Computed values

When the (001) surface plane of BaTiS4 (C2/c) (13.9 Å film) is calculated with DFT-PBEsol, the VBM depth below vacuum is 5.20 eV. When Cs4IrSO3 (Cm) is calculated with DFT (LDA) (remark: doubtful: the smearing may have much effect on the result), the net magnetic moment μ is 0.12 μ_B/atom. We ran r2SCAN+rVV10 on silver replacing copper (AgCu) in Ti6RhCu (Fmmm) (1 in 4) (remark: doubtful: it includes the strain energy of another functional's geometry) and found that its energy of substitution is 0.52 eV. When Ti3GeC (Cmcm) is calculated with SevenNet-l3i5 (machine-learned potential), the formation energy per atom is -0.83 eV atom⁻¹. When CsRbCuAuCl6 (I-4m2) is calculated with PBEsol+D3(BJ), the formation energy per atom is -1.32 eV atom⁻¹. We ran r2SCAN+SOC on zirconium replacing titanium (ZrTi) (site 3 of 4) in Ti5Nb3CN7 (Cm) (1 in 10) and found that its electronic DOS in a window of about ±0.4 eV centered on the Fermi energy is 0.382 states/eV per atom. When a neutral Sn vacancy in SnSi6 (C2/m) (42-atom cell, Sn-rich) is calculated with MACE-MPA-0 (machine-learned potential), the energy of formation is 1.93 eV. When Br substituting for B in Cr2B (I4/mcm) (1 in 8) is calculated with r2SCAN+SOC, the electronic DOS in a window of about ±0.4 eV centered on the Fermi energy is 0.805 states/eV per atom.